Computed values

At the DFT-r2SCAN level, Zr₃Mn₂Al (P4/mmm, No. 123) shows a log moment slope with log volume of 0.84 and a hydrostatic bulk modulus of 91.9 GPa. According to DFT-r2SCAN, Ba2Sr2Y2Cu6O13 (Fmm2) has a log moment slope with log volume of 1.80 and a hydrostatic bulk modulus of 108 GPa. According to DFT-r2SCAN, HfTiCu4 (Cmmm) has a log moment slope with log volume of 0.97 and a hydrostatic bulk modulus of 148 GPa. At the r2SCAN+U level, Ba₂CoRhO₆ (I4/mmm, No. 139) shows a log moment slope with log volume of 0.02 and a hydrostatic bulk modulus of 143 GPa. At the r2SCAN+rVV10 level, Ba₈CuAu₃ (R3̄m, No. 166) shows a log moment slope with log volume of -0.74 and a hydrostatic bulk modulus of 12.3 GPa. At the DFT-r2SCAN level, GdNiSn (Pnma, No. 62) shows a log moment slope with log volume of 0.05 and a hydrostatic bulk modulus of 91.6 GPa. At the DFT-r2SCAN level, Ba₂NiC₂ (P3̄m1, No. 164) shows a log moment slope with log volume of 0.75 and a hydrostatic bulk modulus of 49.0 GPa. At the DFT-r2SCAN level, Ca₃YCo₈P₈ (P4/mmm, No. 123) shows a log moment slope with log volume of 0.74 and a hydrostatic bulk modulus of 107 GPa. According to DFT-r2SCAN, ZrTi₂GaC (P4/mmm, No. 123) has a log moment slope with log volume of 2.39 and a hydrostatic bulk modulus of 151 GPa. According to DFT-r2SCAN, Ti₆BTe₂ (P6̄2m, No. 189) has a log moment slope with log volume of 4.97 and a hydrostatic bulk modulus of 126 GPa. According to DFT-r2SCAN, ZrMnGa₅ (P4/mmm, No. 123) has a log moment slope with log volume of 1.60 and a hydrostatic bulk modulus of 95.6 GPa. According to DFT-r2SCAN, Fe₅Ir₃ (Cmmm, No. 65) has a log moment slope with log volume of 0.30 and a hydrostatic bulk modulus of 237 GPa.